{"compound": "CrSn2", "system": "(0001)-oriented film, approximately 7 Å thick", "method": "PBEsol", "remark": "doubtful", "spin polarization P close to the Fermi level [%]": -0.23}
{"compound": "rutile tin(IV) oxide", "space_group": "P42/mnm, tetragonal", "system": "(1 1 0)-oriented surface, 10.2-Å-thick slab", "method": "revPBE+D3(BJ)", "E_vac − E_VBM [eV]": 7.11, "experiment": "SnO2 (P42/mnm): ionisation energy 8.6 eV"}
{"compound": "zinc silicon nitride (ZnSiN2)", "space_group": "R3m, rhombohedral", "system": "(11-20)-oriented surface, 4.6-Å-thick slab", "method": "PBEsol", "calculated band gap E_g [eV]": 1.05}
{"compound": "RhCo", "space_group": "P-6m2, hexagonal", "system": "(11-20)-oriented surface, 3.9-Å-thick slab", "method": "PBE", "net magnetization [μB per atom]": 1.41}
{"compound": "Sb2Ge3O9", "space_group": "P63/m", "system": "sheet, 1 layer", "method": "PBEsol+D3(BJ)", "electron affinity (EA) [eV]": 2.22}
{"compound": "ordered Hf0.5Ti0.5VO4", "space_group": "Cmm2, orthorhombic", "system": "neutral v_V center (site 2 of 2), 24 atoms per supercell", "method": "r2SCAN", "density of states N(E) averaged over approximately E_F ± 0.4 eV [states/eV per atom]": 0.082, "spin polarization P close to the Fermi level [%]": -38.16, "M_tot per cell [μB]": 0.944, "largest local spin magnetic moment μ_spin [μB]": 0.345}
{"compound": "InOCl", "space_group": "Pmmn", "system": "sheet, 1 layer", "method": "PBE+D3(BJ)", "average distance from each atom to its closest neighbor [Å]": 2.280, "separation of the outermost nuclei along the surface normal [Å]": 5.665, "cell parameter a [Å]": 3.549, "cell length b [Å]": 4.101}
{"compound": "NiCu", "space_group": "C2/m, monoclinic", "system": "(1 0 0)-oriented surface, 4.0-Å-thick slab", "method": "revPBE", "net magnetization [μB per atom]": 0.12}
{"compound": "sodium bismuth disulfide (NaBiS2)", "space_group": "Fdd2, orthorhombic", "system": "(0 1 0)-oriented surface, 5.8-Å-thick slab", "method": "PBEsol", "surface formation energy [J/m^2]": 0.29}
{"compound": "ordered W0.8Mo0.2", "space_group": "Fmmm, orthorhombic", "system": "(0 1 0)-oriented surface, 4.5-Å-thick slab", "method": "PBE", "remark": "doubtful", "density of states N(E) averaged over approximately E_F ± 0.2 eV [states/eV per atom]": 1.053}
{"compound": "PtNiGeSi", "space_group": "P21/m, monoclinic", "system": "(0 1 0)-oriented surface, 3.5-Å-thick slab", "method": "PBEsol", "WF [eV]": 4.52}
{"compound": "Sn3SeTe2", "space_group": "P-3m1, trigonal", "system": "(11-20)-oriented surface, 4.5-Å-thick slab", "method": "PBE", "average distance from each atom to its closest neighbor [Å]": 2.875, "geometric slab thickness excluding atomic radii [Å]": 2.183, "shortest interatomic distance d_min [Å]": 2.772}